We ran r²SCAN ΔSCF on r²SCAN+rVV10 geometries on a Cl atom (bonded to Si; one of 2 alike) of intact adsorbed SiH2Cl2 on β-Si₃N₄ (10-10) facet functionalized with NH₂ at 4.5/nm² and NH at 4.5/nm² (areal coverage of 0.76 per square nanometer) (remark: not checked against measurements) and found that its ΔBE(Cl 2p3/2) vs. Cl bonded to Si in SiH₂Cl₂(g) is -4.26 eV, its initial-state contribution to the Cl 2p3/2 core-level shift relative to Cl bonded to Si in gas-phase SiH₂Cl₂ is -2.81 eV and its electronic relaxation part of the chlorine 2p3/2 XPS shift, referenced to Cl attached to Si in SiH₂Cl₂ vapour is -1.45 eV.
We ran r2SCAN on InP (F-43m) with Mn on 3.12% of the In sites (6.1×10²⁰ cm⁻³) (periodic array of neutral dopants, at the undoped r2SCAN+rVV10 lattice, site symmetry -43m, no spin-orbit coupling) (remark: the same calculation in HSE06 missed its lab check) and found that its calculated carrier-induced bandgap shift at matched hole density (undoped host, uniform neutralising background) is 0.012 eV, its blue shift of the absorption edge of the undoped host at the same hole concentration in jellium is 0.336 eV, its optical effective mass for the same hole doping modelled by a uniform neutralising background instead of dopants is 0.515 m_0 and its bare plasma energy of the undoped host with the same number of holes in jellium is 1.28 eV.